Task: estimate the LDA result for Ti2InN (P63/mmc).
Answer: density of states within about 0.2 eV of the Fermi level 0.541 states/eV per atom

Task: estimate the optB88-vdW result for a nanosheet of SnMoSe₃Te.
Answer: density of states within about 0.2 eV of the Fermi level 0.409 states/eV per atom

Task: estimate the PBE result for MnFePt₄Al₂ (R3̄m, #166).
Answer: density of states within about 0.2 eV of the Fermi level 0.710 states/eV per atom, spin polarisation near the Fermi level -42.00 % and largest spin moment on one atom 3.663 μB

Q: What does PBE+D3(BJ) give for ε-Ag3Sn (Pmmn) (remark: doubtful: the k-mesh, or the interpolation on it, may be too coarse)?
A: The density of states within about 0.2 eV of the Fermi level is 0.255 states/eV per atom.

Task: estimate the r2SCAN result for MoIrSi (F4̄3m, #216) (in the unit cell of MoCoSi).
Answer: density of states within about 0.2 eV of the Fermi level 0.586 states/eV per atom

Q: What does PBEsol give for Mg₂Sn₂STe₃ (Pmmm, #47) (+4.5% equibiaxial strain in (001), other strain components zero)?
A: The density of states within about 0.2 eV of the Fermi level is 0.084 states/eV per atom, the energy relative to the unstrained cell is 36.17 meV/atom and the mean in-plane stress, positive in tension is 4.378 GPa.

Q: What does LDA give for ordered Zr₀.₂₅Hf₀.₇₅Si (Pmm2, #25) (in the unit cell of ZrTi₃Si₄)?
A: The density of states within about 0.2 eV of the Fermi level is 0.379 states/eV per atom.

Task: estimate the LDA result for VSe₂ (P3̄m1, #164) (remark: not the ground state).
Answer: density of states within about 0.2 eV of the Fermi level 0.786 states/eV per atom and largest spin moment on one atom 0.000 μB

Task: estimate the LAK result for MoVS4 (P-6m2) (+3% biaxial strain in the (0001) plane).
Answer: density of states within about 0.2 eV of the Fermi level 0.122 states/eV per atom, spin polarisation near the Fermi level -6.51 % and largest spin moment on one atom 1.097 μB

Q: What does LDA give for Ti₆GaPb (P6̄m2, #187) (external pressure of 8 GPa) (remark: doubtful)?
A: The density of states within about 0.2 eV of the Fermi level is 0.802 states/eV per atom.

Task: estimate the LDA result for GeGa₂Te₄ (R3m, #160) (biaxial ε∥ = +0.8%, (0001) plane) (remark: doubtful).
Answer: density of states within about 0.2 eV of the Fermi level 0.247 states/eV per atom

Q: What does r2SCAN give for ScB3N4 (Imm2)?
A: The density of states within about 0.2 eV of the Fermi level is 0.074 states/eV per atom.